When the (10-10) surface of SrLaGa4 (P6/mmm) (ending in SrLa over 2 Ga) is calculated with r²SCAN, the work function φ is 2.4 eV. When the Y4C5 (010) surface (Pbam, #55) (outermost layer half a plane of Y, subsurface C) is calculated with r²SCAN, the work function φ is 2.9 eV.